Simulation summary

r²SCAN predicts that an O atom (bonded to 3 In; 3.45 Å from the defect) at interstitial H (charge -1; as H on metal; nearest metals Ga at 1.6 Å, In at 2.2 Å, Zn at 3.5 Å, Zn at 3.8 Å and In at 4.0 Å) in reduced-density amorphous InGaZnO4 (ρ = 4.75 g cm⁻³) (remark: such values missed their lab check; a learned potential made the glass; usually not the lowest form at this charge) has a ¹⁷O quadrupolar coupling constant C_Q of 3.74 MHz and an asymmetry parameter of the nuclear quadrupole interaction of 0.58.